| crystal | symmetry | case | functional | remark | calculated electronic band gap [eV] | experiment |
|---|---|---|---|---|---|---|
| MgScRhPd | - | (110) thin film, ca. 11 Å thick, outermost magnesium exchanged for cadmium | hybrid DFT (HSE06) | - | 0.00 | - |
| Rb2ReCl6 | Fm-3m | - | GW (G0W0@r²SCAN) | not the ground state | 3.94 | - |
| UAg2Tl2Se4 | C2/m | - | BEEF-vdW | - | 0.00 | - |
| BeS | P-3m1 | - | HSE06+D3 | - | 4.65 | BeS (F-43m): band gap 5.5 eV |
| HfWSi | Pnma | - | DFT (PBEsol) | - | 0.00 | - |
| Ag6InAl | R-3 | (11-20) surface, 3.8 Å film | HSEsol | - | 0.00 | - |
| ordered Zr0.5Ti0.5Pd | - | (110) thin film, approximately 13 Å thick, indexed in the ordered unit cell, with Pt on the outermost Pd sites | hybrid DFT (HSE06) | - | 0.00 | - |
| Pt2Pd7 | P-62m | (10-10) surface, 13.1 Å film | HISS | - | 0.00 | - |